Calculated properties

HISS predicts that Tc_Zr in monoclinic ZrO2 (total magnetic moment 3 μB for q = 0 and 2 μB for q = -1) (remark: such values missed their lab check) has a relaxation energy (charge 0, from the geometry of charge -1) of 0.93 eV, a Huang Rhys factor (charge 0, from the geometry of charge -1) of 14, an effective phonon energy (charge 0, along the 0/-1 configuration coordinate) of 60 meV, a relaxation energy (charge -1, from the geometry of charge 0) of 0.92 eV, a Huang Rhys factor (charge -1, from the geometry of charge 0) of 14 and an effective phonon energy (charge -1, along the 0/-1 configuration coordinate) of 58 meV. r²SCAN-D4//ωB97X-D3(BJ) gives gaseous PMe2(tBu) (name: (tert-butyl)dimethylphosphine) (remark: this method's mean absolute error is over its lab check's limit) a vertical ionization energy of 7.96 eV. DD-r²SCAN predicts that the (In_Hf–Cu_i) defect complex in monoclinic HfO2 (ground-state configuration in each charge state) (remark: not checked against measurements) has a transition level above valence band (+2/+1) of 1.16 eV, a pressure coefficient of the transition level's height above the valence band (+2/+1) of 1 meV/GPa and a pressure coefficient of the transition level's depth below the conduction band (+2/+1) of 7 meV/GPa. LAK on r²SCAN geometries predicts that an O atom (bonded to 1 In and 2 Ga; 3.60 Å from the defect) at an O vacancy with one H 2.2 Å away (charge -1; as H on metal; the missing O was bonded to 3 Ga; the metals nearest to the vacant site are Ga at 1.6 Å, Ga at 1.6 Å, Ga at 2.5 Å, Ga at 3.2 Å and Ga at 3.3 Å) in amorphous InGaZnO_x (In/Ga/Zn molar ratio 1/3/2) (remark: such values missed their lab check; a learned potential made the glass; metals trap two of the electrons, and in HSE06 such forms are almost never as stable as charge +1) has a quadrupole coupling C_Q of ¹⁷O of 4.75 MHz. PBE0-D3(BJ) on r²SCAN+rVV10 geometries predicts that the reaction Zn-O + H2 → Zn-H + H-O of one molecule with one Zn-O bond in amorphous ZnSnO3 (at one 1.99 Å bond picked as typical, with the attacked Zn bonded to 4 O, and the leaving O to 4 Zn at angles of 90°, 109° and 113° to the bond) (remark: not checked against measurements; a learned potential made the glass; the search is unsure in glasses with a metal) has an energy of the molecule beside the bond before it reacts (relative to the free gas and the empty glass) of 1.08 eV. ωB97M-V//r²SCAN+rVV10 predicts that the reaction Ga(CF3COO)* + 2 F* → Ga vacancy + GaF2(CF3COO)(g) at a top Ga atom (originally bonded to 5 F) on fivefold-coordinated site on GaF3(01-12) (2.01 nm² slab cell) (remark: not checked against measurements) has a desorption energy of the etch product of 5.31 eV. ωB97M-V/C-PCM//B3LYP-D4 with no outer waters and a literature proton hydration energy gives the deprotonation of [Ge(C3H2O4)2(H2O)2] to [Ge(C3H2O4)2(OH)(H2O)]⁻ and H⁺ in aqueous solution (ligand, in any protonation state: malonate) (remark: the same calculation in ωB97M-V/SMD missed its lab check) a pKa at 25 °C of -8.9. DFT-HSE06 gives the (Ga_Al–Si_Al) defect complex in theta-Al2O3 (charge 0, spin 1/2, on the Al site with 4 O at a mean 1.77 Å and the Al site with 4 O at a mean 1.77 Å, about C1 symmetry, nucleus: Al with 6 O at 1.80 to 2.02 Å, 3.28 Å from the atom with the most spin) (remark: this charge is never the stable one; the isotropic part lacks core polarization) an isotropic ²⁷Al hyperfine coupling a of 71.1 MHz and an axial ²⁷Al hyperfine coupling b (A∥ = a + 2b) of 3.60 MHz. RPBE//r²SCAN+rVV10 gives the etch step (*O)2SiF2 + Cl2(g) → (*O)SiClF2 + *OCl (Cl2 breaking the Si-O back bond; once the site has reacted with 1 HF) on am-SiO2 with 4.1 F per nm² of surface (initial bond lengths at one Si site: Si–F 1.56 and 1.57 Å, Si–O 1.60 and 1.60 Å, cell area 1.45 nm²) (remark: r2SCAN+rVV10 missed its lab check on barriers; a lower path may exist; one patch of a glass that a learned potential made; one site of one small amorphous model; the surface is metastable, as it has a lower form) an activation barrier (from the adsorbed state) of 3.56 eV, a transition-state energy (relative to the separated reactants) of 3.82 eV, a reverse barrier of 1.69 eV and an overall barrier (largest rise from any state to a later one) of 3.82 eV. r²SCAN+rVV10 gives the band of the Mo-O stretch of O bonded to Mo (one mode per cell) at the reacting site after the step MoO2Cl* → MoO2* + Cl* (earlier: MoO2Cl2 dissociates at its bond to Cl) on bare Ir(111) (1.0 nm² cell) (remark: the product may have lower forms) a mean length of the stretching bonds of 1.695 Å and a Cartesian force constant between the bond's two atoms (along the bond) of 45.5 eV/Å². DFT-r2SCAN gives La dissolved in Zr (P63/mmc) (remark: this method missed its lab check on differences between solutes) an equilibrium activation energy of diffusion by vacancies, from its most stable site of 2.74 eV. r²SCAN on HSE06 geometries predicts that Au_Ga in GaN (charge +1, spin 3/2, about C3v symmetry, nucleus: Ga with 4 N at 1.93 to 1.96 Å, 3.25 Å from the atom with the most spin, mean of 3 alike) (remark: the isotropic part lacks core polarization; in a test radical the isotropic part was over 25% off the all-electron value) has an isotropic ⁶⁹Ga hyperfine coupling a of -17.9 MHz and an axial ⁶⁹Ga hyperfine coupling b (A∥ = a + 2b) of 0.86 MHz. ωB97M-V//ωB97X-D3(BJ) gives the gas-phase dissociation Ru(NH2)(hfac)(CO)2⁻ → Ru(hfac)(CO)2 + NH2⁻ (hfac: hexafluoroacetylacetonato) (remark: not checked against measurements) a dissociation energy at 0 K of 3.48 eV. RPBE//rev-vdW-DF2 predicts that the reaction between N,N′-dimethylacetamidinate (Me-amd*) and O* forming CH3NC(CH3)NCH2* and OH* on Cu(111) (Me-amd: N,N'-dimethylacetamidinate) has an activation barrier from the separately adsorbed reactants of 0.97 eV. r²SCAN ΔSCF predicts that the nearest metal to an H on metal at interstitial H (charge -1) in InGaZnO4 quenched into the amorphous state at 3 K ps⁻¹ (remark: not checked against measurements; a learned potential made the glass; some sites include a lasting rearrangement of the glass; most sites probably have a lower form) has a scatter (1σ) of the core-level Ga 2p binding-energy shift (over 7 sites where that is Ga) of 0.12 eV and a scatter (1σ) of the core-level Zn 2p binding-energy shift (over 16 sites where that is Zn) of 0.22 eV. DD-RSH-CAM predicts that Pd on Y's site in YAG (Y3Al5O12) (Ia-3d) (remark: the carriers may be the host's own; a charge may not be stable; a further charge may be stable) has a highest stable charge of 2 e and a lowest stable charge of -3 e. a mean-field microkinetic model on rev-vdW-DF2 (worse than guessing on published processes) predicts that AB-type thermal Ru ALD on Ru(10-15) (A = Ru(dmpd)(EtCp), B = NH3) (doses: 10 Pa for 2 s then 100 Pa for 10 s, with 5 s purges, dmpd: 2,4-dimethylpentadienyl) (remark: this model missed its lab check; every site acts as a step edge in the model; the precursor already loosens a ligand as it lands; the model has no sink for the precursor's carbon, so any that stays limits growth; no growth of Ru, with solid C favoured; that may be false, as this functional puts deposition too far uphill) has a net Ru growth per cycle (100 °C) of 0.00 atoms/nm², a net Ru growth per cycle (200 °C) of 0.00 atoms/nm², a net Ru growth per cycle (300 °C) of 0.00 atoms/nm² and a net Ru growth per cycle (400 °C) of 0.0067 atoms/nm². RPBE gives S at the coincidence interface of Mo(110) with Ta-terminated WC-type TaN(0001) (one solute atom per 1.05 nm², matched at 15:14 surface cells, rotated by 0.4°, TaN strained by 1.4% and -0.7%) (remark: not checked against measurements; an idealized interface, with no sites tried inside the TaN) a segregation energy from a substitutional site in bulk Mo (negative if bound) (most stable site) of -0.62 eV. DFT-HSE06 gives an In vacancy near the interface of HfO2 on an In-terminated InAs(001) surface (0.2 Å in from the HfO2-covered, cation-terminated bottom (001) surface of InAs, interface 2, site coordinated to 2 As and 3 O) (remark: one site in one model; includes a wider rearrangement of the stack; the defect moves or rebonds away from this site; not converged with the cell's size; this method missed its lab check) an effective correlation energy U (charge -2) of 0.02 eV. r²SCAN+rVV10 gives a neutral Si atom on C's site in bare diamond(001) surface, 2×1 reconstructed (in-plane supercell area 1.01 nm²) (remark: this method missed its lab check; includes a rearrangement of the surface; its electronic state is in doubt) a segregation energy from the ninth atomic layer to the top atomic layer (negative if favourable) of -3.37 eV and a segregation energy from the ninth atomic layer to the third atomic layer (under a dimer row) (negative if favourable) of -1.59 eV. transition-state theory with Eckart tunneling on PBE0-D3(BJ)//ωB97X-D3(BJ) gives IrCl(CO)3 + Si2H6 → IrH(CO)3 + SiH3SiH2Cl (gas-phase ligand exchange) (remark: not checked against measurements) a log10 of the rate constant in cm³ molecule⁻¹ s⁻¹ (100 °C, high-pressure limit) of -19.2, a log10 of the rate constant in cm³ molecule⁻¹ s⁻¹ (200 °C, high-pressure limit) of -18.4, a log10 of the rate constant in cm³ molecule⁻¹ s⁻¹ (300 °C, high-pressure limit) of -17.8 and a log10 of the rate constant in cm³ molecule⁻¹ s⁻¹ (400 °C, high-pressure limit) of -17.3. HSE06 on r²SCAN geometries gives an O atom (neighbours Ga at 1.84 Å (which has 4 O), Ga at 1.89 Å (4 O), Ga at 1.96 Å (4 O); 1.68 Å from the defect) at an O vacancy holding two H (charge 0; as two H on metals; the missing O was bonded to 3 Ga; nearest metals Ga at 1.7 Å, Ga at 1.9 Å, Ga at 2.0 Å, Ga at 3.2 Å and Zn at 3.2 Å) in amorphous Ga-Zn-O with Ga:Zn = 5:1 (remark: such values missed their lab check; a learned potential made the glass; includes a lasting rearrangement of the glass) a quadrupole coupling C_Q of ¹⁷O of 7.35 MHz and a field-gradient asymmetry η of 0.40. HSE06 ΔSCF on r²SCAN+rVV10 geometries predicts that an N atom (in C2H7NSi; bonded to 2 C and Si) of the adsorbed product of the step N-SiH(NMe2)2* + H → N-SiH(NMe2)* + HNMe2 (earlier: SiH(NMe2)3 binds at N-H and loses NMe2 as HNMe2) on β-Si3N4(0001) surface with 6.0 NH2 and 6.0 NH groups per nm² (θ = 0.67 nm⁻²) (remark: not checked against measurements; the product may have lower forms) has a core-level N 1s binding-energy shift (relative to N bonded to 2 C and Si in gaseous SiH(NMe2)3) of -1.01 eV. LAK on r²SCAN geometries gives a Ga atom (bonded to 4 O; 3.23 Å from the defect) at interstitial H (charge +1; as a hydroxyl; nearest metals Ga at 2.5 Å, Zn at 2.6 Å, Ga at 3.2 Å, Zn at 3.3 Å and Ga at 3.3 Å) in amorphous Ga-Zn oxide (Ga:Zn = 2:1) (remark: such values missed their lab check; a learned potential made the glass; includes a lasting rearrangement of the glass) a quadrupole coupling C_Q of ⁷¹Ga of 16.5 MHz.